[HSE06 hybrid DFT] GaN, Li_Ga-Mg_Ga pair, charge -1, spin 1, about Cs symmetry, nucleus: Ga with 4 N at 1.92 to 1.96 Å, 1.92 Å from the atom with the most spin, mean of 2 alike (remark: the isotropic part lacks core polarization): Fermi contact term for ⁶⁹Ga = -51.6 MHz, ⁶⁹Ga anisotropic hyperfine parameter b (A∥ = a + 2b) = -0.62 MHz
[DD-PBE0 on HSE06 geometries] β-Ga2O3, Al_Ga-Ti_Ga pair, charge 0, spin 1/2, on the Ga site with 6 O at a mean 2.00 Å and the Ga site with 6 O at a mean 2.00 Å, about C1 symmetry, nucleus: Ga with 4 O at 1.83 to 1.87 Å, 3.29 Å from the atom with the most spin (remark: rough, as it's sensitive to the k-mesh; the isotropic part lacks core polarization): Fermi contact term for ⁶⁹Ga = 43.4 MHz, ⁶⁹Ga anisotropic hyperfine parameter b (A∥ = a + 2b) = 1.44 MHz